Calculations on GaAlN2 (Pmn2_1) (+2.4% [100] uniaxial strain) with GLLB-SC yield a calculated band gap Eg of 4.32 eV.
With HSEsol, we obtain for Y2HfTiO7 (Cm) a calculated band gap Eg of 4.34 eV.